o-hafnia (Pca2_1), La-Zr pair (La(Hf)–Zr(Hf)), charge 0, spin 1/2, about C1 symmetry, nucleus: Hf with 7 O at 2.01 to 2.32 Å, 2.09 Å from the atom with the most spin
functional: r2SCAN on HSE06 geometries
remark: a lower, rearranged state exists; the electron may be partly the host's own; the isotropic part lacks core polarization
isotropic ¹⁷⁷Hf hyperfine coupling a: -20.2 MHz
axial ¹⁷⁷Hf hyperfine coupling b (A∥ = a + 2b): -0.91 MHz